monolayer Ga$_2$Se$_3$ in the α-In$_2$Se$_3$ structure (biaxially strained by +4%, initialized in a polar state and then relaxed, six-coordinate metal layer above the four-coordinate one) was studied in r2SCAN+rVV10 (remark: not checked against measurements; another form is lower than the polar one), where its minimum bond length d(Ga–Se) for Ga in 4-fold coordination equals 2.33 Å, its maximum Ga–Se bond length for Ga with coordination number 4 equals 2.51 Å, its minimum bond length d(Ga–Se) for Ga in 6-fold coordination equals 2.56 Å and its maximum Ga–Se bond length for Ga with coordination number 6 equals 2.76 Å.